compound, symmetry, system, method, remark, result
"dissociative (e,2e) reaction of gas-phase SF5 leading to neutral SF4 and the F⁺ ion", -, -, ωB97M-V//ωB97X-D3(BJ), not checked against measurements, thermodynamic threshold energy at 0 K 19.02 eV
amorphous In-Ga mixed oxide with a molar In-to-Ga ratio of 1:1, -, "O atom (neighbours Ga at 1.89 Å (which has 5 O), In at 2.13 Å (5 O), In at 2.21 Å (6 O); 2.94 Å from the defect) at an O vacancy (charge +1; the missing O was bonded to 3 In and 1 Ga; nearest metals Ga at 1.8 Å, In at 2.3 Å, In at 2.6 Å, In at 2.7 Å and Ga at 3.6 Å)", DFT (r2SCAN), not checked against measurements; a learned potential made the glass; this form is never the stable one in HSE06, one-third of the trace of the ¹⁷O hyperfine tensor -53.9 MHz; smallest-magnitude principal value of the ¹⁷O hyperfine tensor -43.2 MHz; principal ¹⁷O HFCC (middle in magnitude) -44.2 MHz; largest-magnitude principal value of the ¹⁷O hyperfine tensor -74.5 MHz
amorphous InGaZnO4, -, "O atom (bonded to 2 In and 1 Ga; 3.00 Å from the defect) at interstitial H (charge -1; as a hydroxyl; nearest metals Zn at 2.4 Å, Zn at 2.5 Å, In at 2.6 Å, Zn at 3.0 Å and Ga at 3.4 Å)", DFT (r2SCAN), "not checked against measurements; a learned potential made the glass; metals trap two of the electrons, and in HSE06 such forms are almost never as stable as charge +1; without the cell's charged background, about 0.2 eV higher per unit of positive charge; with the core hole its sign may differ", initial-state O 1s core-level binding energy shift relative to the O average in the defect-free film 0.13 eV; defect-induced initial-state shift in the O 1s binding energy of the same atom 0.31 eV
"ZrO2:(Al,Ta) in the polar Pca2₁ phase, on 6.25% and 6.25% of cation sites respectively", -, "at zero stress, single quasirandom Zr28Al2Ta2O64 supercell without domain walls, tensor axes: 1 long axis, 3 along P (P = 0 in fluorite)", r²SCAN+rVV10, not checked against measurements, e33 -1.88 C/m²; e31 -2.53 C/m²; e32 -2.17 C/m²; e15 -0.40 C/m²; e24 0.85 C/m²
Si3N4 in the amorphous state, -, "reaction Si-N + H2S → Si-SH + H-N of one molecule with one Si-N bond, for one 1.82 Å Si–N bond chosen for its low-energy transition state, attacked Si coordinated by 4 N, leaving N by 3 Si, Si–N–Si angles 90° and 134° to that bond", transition-state theory on r²SCAN+rVV10, not checked against measurements; a learned potential made the glass; other bonds change too; the highest of 2 saddles; no tunnelling or back reaction, log10(r/s⁻¹) for the per-bond rate r at 400 °C and an equilibrium gas pressure of 1 bar -21.1; log10(r/s⁻¹) for the per-bond rate r at 900 °C and an equilibrium gas pressure of 1 bar -10.1
ZnO (space group P63mc) doped with 1.2×10²¹ cm⁻³ Zr (2.78% of the Zn sublattice), -, "periodically repeated neutral dopants, lattice constants fixed at the undoped r2SCAN values, no SOC", HSE06 on r²SCAN geometries, this method missed its lab check, rigid-band optical mass m*_opt along c of the undoped crystal at matched electron density 0.520 m₀; in-plane (⊥ c) electron optical mass for the rigid-band host at equal carrier concentration 0.540 m₀
an adatom of H on free-standing monolayer 1T-ZrSe2, -, -, hybrid DFT (HSE06), "a shallow level, mostly set by the cell's size; depends on the cell's size; such values missed their lab check", (0/1+) CTL above the VBM 0.99 eV; (0/1+) CTL below the CBM 0.22 eV; ε(+1/0) vs. vacuum -5.19 eV
hydroxylated (001) surface of monoclinic HfO2 with 7.6 bridging OH groups per nm², -, "surface O atom (bonded to H and 2 Hf, and to Hf of the adsorbate; 0.3 Å above the adsorbate-free surface's top heavy atom) beside reacted Hf(NMe2)4 (turned into C8H25HfN4 (with H from the slab, on Hf and O)), at a coverage of 0.95/nm²", PBEsol ΔSCF on r²SCAN+rVV10 geometries, "its lab check passed, but had no case like this; other products may be lower", BE(O 1s) relative to E_vac of the surface prior to adsorption (single-line experimental calibration) 536.82 eV; O 1s CLS relative to the substrate component 1.41 eV
"aqueous conversion of [HfCl(OH)2(H2O)4]⁺ (pentagonal bipyramidal, singlet) to [HfCl(OH)2(H2O)3]⁺ (octahedral, singlet)", -, water in the balanced reaction taken as liquid, ωB97M-V/SMD//B3LYP-D4 with 12 explicit outer waters and a learned potential's vibrations, not checked against measurements; unsure by about 10 kJ/mol, "standard Gibbs energy change (ΔG°, 25 °C) 24.0 kJ mol⁻¹"
ScRu3C, Pm-3m, "averaged over orientations, single crystal with fully diffuse surfaces", r²SCAN with spin–orbit coupling + a Boltzmann size-effect model, not checked against measurements; its bulk resistivity comes from a calculation that missed its lab check, thin-film resistivity at 295 K and 5 nm thickness 26.6 μΩ·cm; thin-film resistivity at 295 K and 10 nm thickness 20.3 μΩ·cm; thin-film resistivity at 295 K and 20 nm thickness 16.9 μΩ·cm; thin-film resistivity at 295 K and 50 nm thickness 14.8 μΩ·cm
otherwise clean Si(001)-2×1 having one Ga atom as dimer partner of the first atom, -, "reaction H* + H* → H2(g) (recombinative desorption) at neighbouring atoms of two dimers in one row (Si-H and Si-H), periodic surface cell, 2.36 nm²", r²SCAN+rVV10, a bare dimer is flat rather than buckled in some state, E_ZPE(TS) − E_ZPE(initial state) -0.09 eV; zero-point energy correction to the reaction energy to the separated products -0.16 eV
"aqueous cleavage of the Sn-O bond of Sn(OH)3-OIn(OH)2(H2O) (a cluster model of an oxide of In, Ga, Zn or Sn, such as IGZO or ITO) by H3PO4", -, "3 extra explicit H2O, [etchant] = 1 M, incoming ligand coordinates to the metal first", ωB97M-V/SMD//B3LYP-D4, "this method missed its lab check; includes the metal's uptake of water; the metal may hold too few waters; forms with a further bridge, which can be much lower, were left out", Gibbs energy ΔG of the post-reactive complex relative to the reactants at infinite separation (25 °C) -92.0 kJ mol⁻¹